Computed values

Q: What does DFT-PBEsol give for the band of the scissor of NH2 bonded to Si (2 modes per cell) at the reacting site before the step N-H* + SiMe3Cl → N-SiMe3* + HCl on β-Si₃N₄(0001) with 6.0 NH₂/nm² and 6.0 NH/nm² (1.5 nm² surface cell) (remark: not checked against measurements; rough, from few k-points)?
A: The sum of the two in-plane components of the infrared intensity per cell is 20 km/mol.

Q: What does DFT-PBEsol give for the band of the C-C stretch of CH3 bonded to C (the lower in wavenumber of 2 such; 2 modes per cell) at the reacting site after the step O-SiMe3* + [AlMe2(OiPr)]2 → O-Al2Me3(OiPr)2* + SiMe4 (earlier: SiMe3(NMe2) binds at O-H and loses NMe2 as HNMe2) on low-cristobalite SiO₂(101) (single-silanol coverage: 4.9 nm⁻²) (1.6 nm² surface cell) (remark: not checked against measurements; the product may have lower forms)?
A: The IR intensity per cell from the dynamic dipole normal to the surface is 2.4 km/mol.

Q: What does DFT-PBEsol give for the band of the antisymmetric Mo-O stretch of O bonded to Mo (one mode per cell) at the reacting site after the step O-H* + O-MoO2Cl* → (O)2MoO2* + HCl (earlier: MoO2Cl2 binds at O-H and loses Cl as HCl) on Si(100)-(2×1), with one OH and one H on each dimer, and every OH on the same side of the row (1.2 nm² cell) (remark: not checked against measurements; the product may have lower forms; rough, from few k-points)?
A: The sum of the two in-plane components of the infrared intensity per cell is 200 km/mol.

Task: estimate the DFT-PBEsol result for the band of the bend of OH bonded to Ga and In (the 2nd highest in wavenumber of 4 such; one mode per cell) at the reacting site before the step O-H* + WF6 → O-WF5* + HF on InGaZnO₄ (amorphous, surface OH: 6.9 nm⁻²) (1.2 nm² surface cell) (remark: not checked against measurements; one small patch, and a learned potential made the glass; rough, from few k-points).
Answer: sum of the two in-plane components of the infrared intensity per cell 140 km/mol

Task: estimate the rev-vdW-DF2 result for the band of the C-H stretch of CH3 bonded to C (mixed with the C-H stretch of CH2 bonded to C and Ga; one mode per cell) at the reacting site after the step O-H* + GaEt3 → O-GaEt2* + C2H6 on hydroxylated m-HfO₂(-111) with 2.3 terminal and 2.3 bridging OH groups per nm² (1.3 nm² surface cell) (remark: not checked against measurements; the product may have lower forms).
Answer: IR intensity per cell from the dynamic dipole normal to the surface 31 km/mol

Q: What does r²SCAN+rVV10 give for the band of the antisymmetric Ti-Cl stretch of Cl bonded to Ru and Ti (one mode per cell) at the reacting site before the step TiCl2* → TiCl* + Cl* (earlier: TiCl4 dissociates at its bond to Cl, then the fragment gives Cl to the face) on pristine Ru(0001) (1.0 nm² surface cell) (remark: not checked against measurements)?
A: The IR intensity per cell from the dynamic dipole normal to the surface is 0.1 km/mol.

Task: estimate the rev-vdW-DF2 result for the band of the skeletal bend at N bonded to two C, Ge and Hf (mixed with the skeletal bend at Ge bonded to three Ge and N; rock of CH3 bonded to C; the highest in wavenumber of 3 such; one mode per cell) at the reacting site after the step Hf(NEtMe)4 → Hf(NEtMe)3* + NEtMe* on bare buckled-dimer Ge(100)-p(2×2) surface (1.3 nm² surface cell) (remark: not checked against measurements; the product may have lower forms).
Answer: IR intensity per cell from the dynamic dipole normal to the surface 0.0 km/mol

Q: What does DFT-PBEsol give for the band of the antisymmetric C-H stretch of CH3 bonded to C (2 modes per cell) at the reacting site after the step EtSH → SEt* + H* (EtSH dissociates at a bond to H) on pristine Mo(110) (1.1 nm² surface cell) (remark: not checked against measurements; the product may have lower forms)?
A: The IR intensity per cell from the dynamic dipole normal to the surface is 3.4 km/mol.